First-principles data

| compound | symmetry | case | theory | remark | result | measured |
|---|---|---|---|---|---|---|
| Sn2SSe2Te | P3m1, trigonal | Te_Se (q = 0) (site 2 of 2), 24-atom supercell, referenced to the pure elements | PET-OMAD-S (machine-learned potential) | doubtful: it includes the strain energy of another functional's geometry | defect formation energy 0.44 eV | - |
| cadmium chromium selenide spinel | - | Cd_Cr (q = 0), 28 atoms per supercell | revTPSS | - | theoretical widest gap near the Fermi level 0.216 eV; theoretical gap between filled and empty levels 0.000 eV | undoped CdCr2Se4 (spinel, Fd-3m): optical gap = 1.35 eV (190 K, optical absorption edge) |